Simulation summary

Task: estimate the ωB97M-V//r²SCAN+rVV10 result for the reaction [C2H2N3]* + MoO2Cl2 → Cl* + [C2H2N3]MoO2Cl at a full inhibitor layer of 1,2,4-triazole (bound by triazole + OH* → C2H2N3* + H2O; 3.4 per nm²) on a-SiO<sub>2</sub> with a surface OH coverage of 4.1 per nm² (cell footprint 1.45 nm²) (remark: not checked against measurements; from a constrained structure, not a true saddle; one patch of a glass that a learned potential made; the slab has a lower form).
Answer: transition-state energy relative to the separated reactants 0.68 eV and barrier height measured from the adsorbed state 1.74 eV